DFT results

| compound | space group | system | theory | result |
|---|---|---|---|---|
| Zr<sub>3</sub>NiAuCuAl<sub>3</sub> | P-6, hexagonal | - | DFT (PBEsol) | elastic constant C33 193.0 GPa; elastic constant C44 106.3 GPa; Poisson's ratio (Hill average) 0.282; longitudinal speed of sound in a polycrystal 5.660 km/s; transverse speed of sound in a polycrystal 3.116 km/s; elastic Debye temperature 404.9 K |
| Cu<sub>4</sub>TiTe<sub>2</sub>S<sub>2</sub> | Fmm2, orthorhombic | - | AM05 | mean electron mass 0.62 m_e |
| 3R-molybdenum ditelluride | - | biaxially strained by +3% in the (0001) plane, cell otherwise fixed | rev-vdW-DF2 | energy relative to the unstrained cell 20.72 meV/atom; mean in-plane stress, positive in tension 4.138 GPa |
| Cu<sub>5</sub>In | P-62m, hexagonal | - | r2SCAN meta-GGA | phonon-limited resistivity at 300 K 5 μΩ cm |